{"formula": "B1 Cu1 O2", "sg": "I-42d", "case": "temperature: 300", "xc": "DFT-HSE06", "lattice thermal conductivity along the most conductive direction at 300 K from the Boltzmann transport equation with HSE06 [W/(m K)]": 9.31, "mean lattice contribution to the thermal conductivity at 300 K with all elements monoisotopic (Boltzmann equation, HSE06) [W/(m K)]": 8.86, "relative contribution of four-phonon processes to the scattering of heat-carrying modes at 300 K, from the Boltzmann transport equation with HSE06 [%]": 21.8, "phonon MFP at 50% of cumulative κL at 300 K from the HSE06 Boltzmann transport equation [nm]": 58.2, "aa component of the lattice thermal conductivity tensor at 300 K (phonon Boltzmann equation, DFT-HSE06) [W/(m K)]": 8.50, "b-axis lattice thermal conductivity at 300 K (HSE06, phonon BTE) [W/(m K)]": 8.50}
{"formula": "Tm2O2(O2)", "sg": "C2/m", "case": "temperature: 300", "xc": "DFT-HSE06", "lattice thermal conductivity along the most conductive direction at 300 K from the Boltzmann transport equation with HSE06 [W/(m K)]": 19.66, "mean lattice contribution to the thermal conductivity at 300 K with all elements monoisotopic (Boltzmann equation, HSE06) [W/(m K)]": 18.46, "relative contribution of four-phonon processes to the scattering of heat-carrying modes at 300 K, from the Boltzmann transport equation with HSE06 [%]": 3.2, "phonon MFP at 50% of cumulative κL at 300 K from the HSE06 Boltzmann transport equation [nm]": 64.8, "aa component of the lattice thermal conductivity tensor at 300 K (phonon Boltzmann equation, DFT-HSE06) [W/(m K)]": 19.50, "b-axis lattice thermal conductivity at 300 K (HSE06, phonon BTE) [W/(m K)]": 19.46}
{"formula": "Co4Al2O9", "sg": "P-3c1", "case": "temperature: 300", "xc": "DFT-HSE06", "lattice thermal conductivity along the most conductive direction at 300 K from the Boltzmann transport equation with HSE06 [W/(m K)]": 57.85, "mean lattice contribution to the thermal conductivity at 300 K with all elements monoisotopic (Boltzmann equation, HSE06) [W/(m K)]": 56.59, "relative contribution of four-phonon processes to the scattering of heat-carrying modes at 300 K, from the Boltzmann transport equation with HSE06 [%]": 1.3, "phonon MFP at 50% of cumulative κL at 300 K from the HSE06 Boltzmann transport equation [nm]": 157.1, "aa component of the lattice thermal conductivity tensor at 300 K (phonon Boltzmann equation, DFT-HSE06) [W/(m K)]": 54.84, "b-axis lattice thermal conductivity at 300 K (HSE06, phonon BTE) [W/(m K)]": 54.84}
{"formula": "Al2 Rh2 Ru2 Ti1 Zr1", "sg": "R3m", "case": "temperature: 300", "xc": "DFT-HSE06", "lattice thermal conductivity along the most conductive direction at 300 K from the Boltzmann transport equation with HSE06 [W/(m K)]": 24.09, "mean lattice contribution to the thermal conductivity at 300 K with all elements monoisotopic (Boltzmann equation, HSE06) [W/(m K)]": 26.20, "relative contribution of four-phonon processes to the scattering of heat-carrying modes at 300 K, from the Boltzmann transport equation with HSE06 [%]": 3.0, "phonon MFP at 50% of cumulative κL at 300 K from the HSE06 Boltzmann transport equation [nm]": 55.0, "aa component of the lattice thermal conductivity tensor at 300 K (phonon Boltzmann equation, DFT-HSE06) [W/(m K)]": 24.09, "b-axis lattice thermal conductivity at 300 K (HSE06, phonon BTE) [W/(m K)]": 24.09}